Calculated properties

Crystal; Symmetry; Functional; Result
ScCuAl4; I4/mmm; phonons alone in r²SCAN, at 300 K; mean free path of electrons at 300 K in r2SCAN 17.6 nm
Co2O3 (cobalt(III) oxide); No. 167; HSE06 hybrid DFT; volume 8.4 Å³ per atom